Calculated properties

clean α-Al2O3(0001), surface Al atom (bonded to H and 3 O; 0.3 Å above the adsorbate-free surface's top heavy atom) beside intact adsorbed trisilylamine, θ = 0.73 nm⁻² by r2SCAN ΔSCF on r2SCAN+rVV10 geometries (remark: its lab check passed, but had no case like this; at best metastable, as a reacted form is lower) → Al 2p3/2 CLS relative to the substrate component -0.41 eV, initial-state Al 2p3/2 chemical shift referenced to the substrate signal -0.57 eV, core-hole screening contribution to the Al 2p3/2 BE shift relative to the substrate signal 0.16 eV